{"compound": "a-SiO₂ with 4.1 F atoms/nm²", "system": "etch step (*O)2SiF2 + CHF3(g) → (*O)SiF3 + *OCHF2 (CHF3 breaking the Si-O back bond; once the site has reacted with 1 HF), attack on the 1.60 Å bond of the Si with pre-reaction bonds to F (1.56, 1.57 Å) and O (1.60, 1.60 Å), in a cell of 1.45 nm²", "method": "HSE06-D3(BJ)//r²SCAN+rVV10", "remark": "one edge is a state of the slab's back; one patch of a glass that a learned potential made; one site of one small amorphous model; the surface is metastable, as it has a lower form", "theoretical band gap of the thin slab before the reaction step, including surface states [eV]": 7.67, "position of the slab's highest filled level prior to reaction, with the vacuum level set to zero [eV]": -9.83, "LUMO level of the slab before the etch step (E_vac = 0) [eV]": -2.16, "theoretical energy gap E_g of the thin slab with its surface states at the transition state [eV]": 3.79, "theoretical gap between the highest occupied and lowest unoccupied levels of the thin slab with adsorbed products, including surface states [eV]": 7.70}